Simulation summary

Fe3Co4 (I4/mmm); r2SCAN meta-GGA; formation energy: -0.19 eV per atom
CuBS2 (C222), (031) surface; r2SCAN meta-GGA; surface energy: 0.40 J/m²
Li1 Mn1 Pb1 S5 Ta2 (P3m1); r2SCAN meta-GGA; twist of the spin spiral: 711 ° per nm; period of the spin spiral: 5 Å; angle from collinear of the spiral's nearest spins that turn: 60 °
(010) Ag1 P1 Se1 surface (Pnma); r2SCAN+rVV10; surface energy: 0.42 J/m²
CaSi10N14 (P3m1), (10-11) surface; r2SCAN meta-GGA (remark: may be polar); surface energy: 1.99 J/m²
Mn1 N2 Sr1 (P2$_{1}$/c); r2SCAN meta-GGA; formation energy: -0.81 eV per atom
Al1 Li1 Sc4 Se8 (F-43m); G₀W₀@r2SCAN (with r2SCAN's spin-orbit coupling added); calculated least direct gap by G0W0 with spin-orbit coupling: 1.95 eV; calculated excess of the least direct gap over the band gap by G0W0 with spin-orbit coupling: 0.00 eV
Ag1 Co1 O6 Se2 (P2$_{1}$/c); r2SCAN+U; largest atomic moment: 2.56 μB; magnetisation: 0.19 T; lead of parallel spins over the best other order: -42 meV per magnetic atom
N15 Na1 Sc3 Ti5 V6 (C2); r2SCAN meta-GGA; largest atomic moment: 1.47 μB; magnetisation: 0.00 T; size of the spin polarisation at Fermi level: 0.00 %
Be2SiON2 (Pmc21); r2SCAN meta-GGA; density: 3.17 g/cm³; energy above competing phases: 26 meV/atom; cohesive energy: 6.01 eV/atom
Cl1 P4 S24 Sc3 Si2 Zr3 (P1), scheme: MBD-FI, parts: chains; HSE06+TS (on r2SCAN+rVV10's structures); binding energy of chains in HSE06+TS: 450 meV/Å
P3 Sc2 Y2 Zr1 (P2$_{1}$/m); r2SCAN meta-GGA (remark: the magnetic order is undecided); net magnetic moment: 0.06 μB per atom
Nd2TiVO6 (C2/m); r2SCAN meta-GGA; bulk modulus: 179 GPa
Ge1 O4 Re1 (P2$_{1}$/c); HSE06 hybrid DFT; formation energy: -1.51 eV per atom
Fe11O16 (R-3m); r2SCAN+U; shear modulus: 55 GPa; Young's modulus: 147 GPa
(230) Cu2 Ge1 Mg1 Se4 surface (Pc); r2SCAN+rVV10; surface energy: 0.54 J/m²